Simulation summary

Task: estimate the SCAN result for the (11-20) surface of ScAlN2 (space group R-3m) (6.1 Å film).
Answer: IP 4.2 eV